DFT results

compound; symmetry; system; theory; mean density of states in a window of roughly ±0.4 eV centred on EF [states/eV per atom]
A15 Cr3Ir; -; tin replacing iridium, substituted fraction x = 1/8; OFR2; 1.280
α-MoB2; P6/mmm; N substituting for B, 2.78% N; PBEsol; 0.412
Sc3InO2; Pmmn; -; HSE06; 0.240
AgCu6In; P-6m2; neutral hydrogen in an interstitial position, periodic cell with 24 atoms; HSE06; 0.188